Relaxed structures from a DFT study of Si substituting for Ru at the coincidence interface of RuAl(110) with Ta-terminated WC-type TaN(0001)

They can include metastable forms and reference structures, such as a clean host or a free molecule. Learned potentials proposed many of the starting structures, and made any amorphous part.

A slab (Al72N60Ru71SiTa80), relaxed in r2SCAN with the first 64 atoms held:
284
Lattice="5.9655 8.4365 0 -11.931 8.4365 0 0 0 34.61" pbc="T T F"
N -7.121 5.087 13.635
N -4.138 9.305 13.635
N 0.288 2.91 13.717
N -2.124 4.574 13.695
N 0.577 5.854 13.723
N -4.454 6.329 13.667
N -9.497 6.762 13.686
N 3.271 7.128 13.717
N -1.829 7.568 13.686
N -6.803 8.029 13.68
N 0.858 8.792 13.695
N -9.223 9.69 13.701
N 3.56 10.072 13.723
N -1.472 10.547 13.667
N -6.514 10.981 13.686
N 1.154 11.786 13.686
N -3.82 12.247 13.68
N -8.938 12.615 13.714
N -6.24 13.908 13.701
N -5.955 16.833 13.714
Ta -5.48 4.962 15.148
Ta -7.744 6.663 15.117
Ta -5.074 7.925 15.134
Ta -2.498 9.18 15.148
Ta -4.761 10.881 15.117
Ta -2.091 12.143 15.134
Ta -0.699 1.495 15.214
Ta -3.192 3.158 15.166
Ta -0.463 4.375 15.161
Ta 2.284 5.713 15.214
Ta -2.798 6.119 15.161
Ta -0.21 7.376 15.166
Ta -10.173 8.265 15.16
Ta 2.52 8.593 15.161
Ta -7.499 9.578 15.185
Ta 0.185 10.337 15.161
Ta -9.926 11.238 15.174
Ta -7.19 12.484 15.16
Ta -4.517 13.796 15.185
Ta -6.944 15.456 15.174
Ru -2.602 7.623 17.318
Ru 0.381 11.841 17.318
Ru 0.407 3.446 17.375
Ru -8.766 7.546 17.354
Ru -5.931 7.513 17.41
Ru 3.39 7.664 17.375
Ru -2.948 11.731 17.41
Ru -5.783 11.764 17.354
Ru -8.652 11.877 17.371
Ru -5.669 16.095 17.371
Ru -2.416 3.528 17.461
Ru 0.566 7.746 17.461
Al -7.264 5.331 17.554
Al -4.137 5.532 17.618
Al -1.043 5.674 17.604
Al -4.282 9.549 17.554
Al -10.13 9.738 17.606
Al -1.155 9.75 17.618
Al 1.939 9.892 17.604
Al -7.148 13.956 17.606
Al -1.139 1.342 17.839
Al 1.844 5.56 17.839
Al -7.227 9.692 17.823
Al -4.244 13.91 17.823
Si -5.989 16.814 4.603
Ta -0.707 1.544 6.5
Ta -3.082 3.232 6.521
Ta -0.407 4.489 6.524
Ta -5.456 4.904 6.499
Ta 2.27 5.708 6.527
Ta -2.773 6.177 6.511
Ta -7.822 6.593 6.51
Ta -0.081 7.438 6.515
Ta -5.148 7.862 6.503
Ta -10.21 8.271 6.493
Ta 2.607 8.69 6.509
Ta -2.468 9.129 6.502
Ta -7.531 9.537 6.514
Ta 0.221 10.379 6.506
Ta -4.857 10.825 6.503
Ta -9.956 11.204 6.517
Ta -2.184 12.086 6.498
Ta -7.278 12.465 6.52
Ta -4.576 13.778 6.497
Ta -6.986 15.404 6.505
N 0.303 2.938 7.997
N -2.084 4.622 7.989
N 0.599 5.878 7.993
N -4.46 6.314 7.973
N 3.27 7.138 7.997
N -1.777 7.577 7.975
N -6.842 8.002 7.977
N 0.909 8.833 7.975
N -4.16 9.271 7.968
N -9.231 9.688 7.99
N 3.572 10.1 7.994
N -1.478 10.531 7.967
N -6.554 10.95 7.981
N 1.203 11.791 7.978
N -3.87 12.226 7.963
N -8.954 12.619 7.988
N -1.18 13.485 7.97
N -6.26 13.885 7.99
N -3.565 15.16 7.982
N -5.963 16.849 7.965
Ta -0.693 1.523 9.392
Ta -3.076 3.211 9.394
Ta -0.394 4.475 9.401
Ta -5.455 4.907 9.376
Ta 2.289 5.74 9.403
Ta -2.773 6.17 9.385
Ta -7.84 6.599 9.378
Ta -0.091 7.43 9.391
Ta -5.153 7.865 9.375
Ta -10.232 8.279 9.383
Ta 2.59 8.691 9.393
Ta -2.471 9.128 9.375
Ta -7.543 9.55 9.388
Ta 0.209 10.386 9.381
Ta -4.857 10.819 9.375
Ta -9.938 11.226 9.398
Ta -2.173 12.083 9.371
Ta -7.251 12.497 9.393
Ta -4.563 13.768 9.381
Ta -6.956 15.444 9.39
N 0.297 2.92 10.847
N -2.087 4.611 10.838
N -7.142 5.054 10.813
N 0.599 5.873 10.845
N -4.461 6.314 10.819
N 3.281 7.139 10.846
N -1.783 7.572 10.826
N -6.842 8.013 10.823
N 0.897 8.829 10.834
N -4.158 9.274 10.813
N -9.233 9.686 10.838
N 3.583 10.09 10.843
N -1.478 10.533 10.817
N -6.55 10.956 10.829
N 1.198 11.789 10.827
N -3.861 12.233 10.819
N -8.945 12.633 10.847
N -6.25 13.905 10.837
N -3.569 15.175 10.826
N -5.961 16.852 10.838
Ta -0.701 1.51 12.3
Ta -3.089 3.194 12.278
Ta -0.406 4.462 12.287
Ta -5.453 4.913 12.257
Ta 2.282 5.729 12.303
Ta -2.781 6.159 12.268
Ta -7.831 6.614 12.25
Ta -0.107 7.413 12.278
Ta -5.145 7.877 12.252
Ta -10.228 8.287 12.274
Ta 2.577 8.68 12.285
Ta -2.47 9.132 12.257
Ta -7.533 9.563 12.281
Ta 0.202 10.377 12.267
Ta -4.848 10.833 12.25
Ta -9.939 11.223 12.286
Ta -2.162 12.095 12.25
Ta -7.245 12.505 12.277
Ta -4.551 13.781 12.279
Ta -6.955 15.442 12.283
Al -4.136 3.452 19.611
Ru -5.679 5.506 19.608
Ru -2.641 5.546 19.636
Al -4.175 7.595 19.601
Al -1.156 7.671 19.61
Ru -2.698 9.725 19.605
Ru 0.341 9.765 19.637
Al -1.194 11.814 19.602
Ru 0.361 1.302 19.729
Al -1.115 3.432 19.717
Al 1.816 3.442 19.679
Ru 3.345 5.522 19.73
Ru 0.317 5.558 19.704
Al -10.143 7.587 19.668
Al -7.212 7.598 19.698
Al 1.869 7.65 19.716
Al 4.798 7.662 19.68
Ru -8.698 9.729 19.713
Ru -5.661 9.684 19.665
Ru 3.3 9.776 19.702
Al -7.161 11.804 19.668
Al -4.23 11.816 19.697
Ru -5.716 13.948 19.715
Ru -2.678 13.902 19.665
Al -4.155 5.523 21.75
Ru -2.667 7.634 21.742
Al -1.184 9.741 21.744
Ru 0.318 11.852 21.742
Al -1.168 1.316 21.814
Ru -2.673 3.421 21.774
Ru 0.325 3.428 21.804
Al -7.148 5.502 21.772
Al -1.195 5.53 21.806
Al 1.822 5.535 21.811
Ru -8.652 7.608 21.787
Ru -5.654 7.612 21.763
Ru 0.308 7.639 21.773
Ru 3.308 7.649 21.805
Al -7.153 9.718 21.791
Al -4.158 9.722 21.776
Al 1.8 9.749 21.802
Ru -8.634 11.842 21.793
Ru -5.67 11.828 21.785
Ru -2.674 11.828 21.764
Al -4.171 13.935 21.791
Ru -5.65 16.059 21.791
Al -10.131 9.737 21.85
Al -7.147 13.957 21.853
Ru 0.307 1.306 23.924
Al -4.163 3.414 23.881
Al -1.186 3.424 23.899
Al 1.812 3.41 23.904
Ru -5.652 5.518 23.875
Ru -2.679 5.522 23.923
Ru 0.318 5.527 23.899
Ru 3.297 5.523 23.93
Al -10.133 7.628 23.9
Al -7.148 7.62 23.878
Al -4.153 7.624 23.871
Al -1.19 7.625 23.88
Al 1.803 7.639 23.89
Al 4.796 7.631 23.904
Ru -8.629 9.731 23.916
Ru -5.654 9.728 23.892
Ru -2.667 9.738 23.886
Ru 0.301 9.74 23.888
Ru 3.298 9.744 23.912
Al -7.145 11.842 23.9
Al -4.165 11.835 23.879
Al -1.177 11.846 23.863
Ru -5.646 13.95 23.926
Ru -2.68 13.948 23.896
Al -1.168 1.3 26.022
Ru -2.671 3.421 26.041
Ru 0.315 3.42 25.989
Al -7.152 5.515 25.976
Al -4.183 5.518 25.988
Al -1.165 5.522 25.995
Al 1.805 5.524 26.005
Ru -8.636 7.624 25.987
Ru -5.656 7.618 25.97
Ru -2.678 7.623 26.027
Ru 0.307 7.627 25.98
Ru 3.299 7.635 25.989
Al -10.125 9.739 26.015
Al -7.14 9.734 26.005
Al -4.177 9.739 25.994
Al -1.171 9.742 26.001
Al 1.788 9.735 26.006
Ru -8.631 11.847 25.998
Ru -5.654 11.843 25.99
Ru -2.675 11.84 25.97
Ru 0.308 11.852 25.971
Al -7.141 13.959 26.037
Al -4.158 13.952 26.026
Ru -5.648 16.065 26.001
Al -4.235 7.663 28.049
Ru 0.332 1.273 28.115
Al -4.221 3.375 28.054
Al -1.11 3.367 28.062
Al 1.808 3.388 28.076
Ru -5.696 5.509 28.06
Ru 0.343 5.528 28.077
Ru 3.274 5.523 28.113
Al -10.108 7.609 28.084
Al 4.778 7.622 28.084
Al -7.145 7.652 28.062
Al -1.136 7.659 28.054
Al 1.816 7.662 28.069
Ru -8.63 9.737 28.104
Ru -2.688 9.704 28.081
Ru 0.307 9.735 28.11
Ru -5.666 9.762 28.1
Ru 3.301 9.768 28.096
Al -1.199 11.806 28.058
Al -7.151 11.868 28.085
Al -4.149 11.853 28.07
Ru -2.643 13.948 28.098
Ru -5.646 13.954 28.121
